Simulation summary

| Crystal | System | Theory | Remark | Absolute IR intensity A per cell (E-field perpendicular to the surface) [km/mol] |
|---|---|---|---|---|
| bare MgO(100) | band of the symmetric N-C stretch of CH3 bonded to N (one mode per cell) at the reacting site after the step SiMe3(NMe2) → SiMe3* + NMe2*, computational cell 1.4 nm² in area | r2SCAN+rVV10 | not checked against measurements; the product may have lower forms | 7.6 |